According to WC, Cs2Li2SeS in P-1 (remark: doubtful: it includes the strain energy of another functional's geometry) has an energy of mixing from CsLiSe and CsLiS in the Cmcm structure of 1.603 meV/atom.
According to PET-MAD-S 1.6 (machine-learned potential), Cs4Li4Se3S in Cm (remark: doubtful: the cell and its end members may not have kept one structure) has an energy of mixing from CsLiSe and CsLiS in the Cmcm structure of 0.764 meV/atom.